Simulation summary

Task: estimate the MACE-MPA-0+D3(BJ) (machine-learned potential) result for a nanosheet of monoclinic PbCdI₄ in P2/m (1-layer slab).
Answer: formation energy -0.9 eV/atom

Task: estimate the rVV10 result for Sb substituting for Mo (site 4 of 4) in Mo2S2SeTe in P3m1 (1 in 12) (remark: doubtful: the moment doesn't fit the electron count, so bands are partly filled on this k-mesh).
Answer: net spin moment of the cell 0.595 μB and largest spin moment on one atom 0.143 μB

Task: estimate the PBE result for a nanosheet of Ga₄Te₂SeS.
Answer: mean in-plane Young's modulus of the sheet 59.95 N/m

Task: estimate the PBE result for monoclinic W₂Mo₅ in C2/m.
Answer: density of states within about 0.4 eV of the Fermi level 0.591 states/eV per atom